Ge₄SeS₃ [#2], interstitial Mg, ordered alloy by r²SCAN+rVV10 => magnesium Bader net charge at a total defect charge of +2 1.67 e